First-principles data

tetragonal Cd₄Fe₃Ru [P4/mmm]
functional: PBEsol
remark: without LO-TO splitting
top optical phonon: 221 cm-1